Simulation summary

Mg2TlIn5Si2As2P8 (P-421m, tetragonal) / r2SCAN / rigidity modulus: 33 GPa / Young's modulus: 86 GPa
OsPt3 (R-3m, rhombohedral) / r2SCAN / formation energy per atom: 0.06 eV per atom
YTeCl (Pnma, orthorhombic) / r2SCAN / net magnetic moment μ: 0.00 μ_B/atom
TlZnB5O10 (P21/c, monoclinic), (10-1) slab / r2SCAN / surface energy γ: 0.83 J m⁻²
Y3Os4Ga8 (Pm-3m) / r2SCAN / theoretical energy gap: 0.00 eV
TlIn7P8 (P3m1, trigonal), (10-10) slab / the study of adsorption in HSE06+D4 (starting from r²SCAN+rVV10's structures) (remark: on one of two sides that nearly tie) / adsorption energy ΔE_S calculated with HSE06+D4: 0.01 eV / HSE06+D4 adsorption energy difference (O minus S): 0.94 eV
Cu4Al3 (Cmcm, orthorhombic), (010) slab / r2SCAN / work function φ: 4.53 eV
Tl7MoP8O16F16 (C2/m, monoclinic) / r²SCAN+rVV10 / formation energy per atom: -2.22 eV per atom
Ac5Sb4F3 (P-1, triclinic) / r²SCAN+rVV10 / theoretical energy gap: 0.31 eV
Nb7Mo2O9 (P4/mmm, tetragonal) / r2SCAN / formation energy per atom: -2.05 eV per atom
Ba3AgCdS3F3 (C222) / r2SCAN / formation energy per atom: -2.55 eV per atom
MgSnO3 (magnesium metastannate) (P-31c, trigonal) / DD-RSH-CAM with spin-orbit coupling / theoretical energy gap: 6.06 eV [experimental value: MgSnO3 (phase not stated): optical gap 3.38 eV (film, direct allowed, spray-deposited from 1:1 Mg:Sn solution, annealed at 500 C, Tauc plot)]